Simulation summary

Calculations on monoclinic C13H17BCl2N2 (No. 9) with r²SCAN+rVV10 yield an electrons per atom (filled shells, C 2p) of 2.9, a band centre from the valence band top (filled shells, C 2p) of -4.65 eV, an electrons per atom (filled shells, H 1s) of 0.6, a band centre from the valence band top (filled shells, H 1s) of -5.14 eV, an electrons per atom (filled shells, B 2p) of 1.6 and a band centre from the valence band top (filled shells, B 2p) of -4.13 eV.
With r²SCAN+U, we obtain for Rb2PuBr4Cl2 (C2/m) an energy above hull of 8 meV/atom and a density of 4.29 g/cm³.
Calculations on tetragonal La2MgCBi (No. 123) with r²SCAN+rVV10 yield an electrons per atom (filled shells, La 5d) of 2.1, an electrons per atom (filled shells, La 4f) of 0.2, a band centre from the Fermi level (filled shells, La 4f) of -1.74 eV, an electrons per atom (filled shells, C 2p) of 3.5, a band centre from the Fermi level (filled shells, C 2p) of -2.25 eV and an electrons per atom (filled shells, Bi 6s) of 1.6.
With HSE06, we obtain for rhombohedral C12H12CrO6 (No. 146) a calculated band gap of 4.40 eV.